Compound; Symmetry; System; Functional; Average volume per atom [Å³ per atom]
SrMg2PtPb; Fmm2; -; r²SCAN; 25
Al3P2As; P-4m2; at 4 GPa; r²SCAN; 20
LaAuGa6; P4/mmm; -; HSE06; 20
Mg2CdZnS4; Amm2; -; LDA; 22